First-principles data

With r²SCAN+U+rVV10 shifted to the HSE06 gap, we obtain for NiNCl2 [C2/m] a refractive index n_a at 589 nm of 1.68, a refractive index along the b axis at 589 nm of 1.76 and a refractive index n_c at 589 nm of 1.80.

With r²SCAN+U shifted to the HSE06 gap, we obtain for Ba4UTi3O12 [I4/mmm] a refractive index at 589 nm (E ⊥ c) of 2.10 and a refractive index n_c at 589 nm of 2.30.